Compound & Case & Method & Remark & Vacancy binding energy, E$_{b}$, with a neighbouring W vacancy (positive if attractive) [eV] & Migration energy for exchange with a neighbouring W vacancy [eV] & E$_{a}$(vacancy hop) − E$_{a}$(W self-hop), from barrier difference minus vacancy binding [eV] \\
\hline
substitutional Ge on the W site in amorphous W$_{4}$N & mean value over the sites sampled & DFT (r2SCAN) & not checked against measurements; a learned potential made the glass; sites were chosen for an easy hop of the host's atom & 0.28 & 0.46 & -0.69 \\